Calculated properties

PET-OMAD-S (machine-learned potential) predicts that Al5InP6 (space group P31m) has an E_form of -0.50 eV per atom.

SevenNet-l3i5 (machine-learned potential) gives tetragonal Pb2NbZrO6 (space group P4/mmm) an E_form of -2.15 eV per atom.